First-principles data

Formula; Symmetry; Method; Average electron effective mass [m₀]
Cu3BrI2; Imm2; GGA-PBE; 0.15
Hf2ZrSnO8; I-42m; r²SCAN; 0.93
LuBiAl2O6; R3; revPBE; 0.46
YInSi2O7; C2; revPBE; 0.49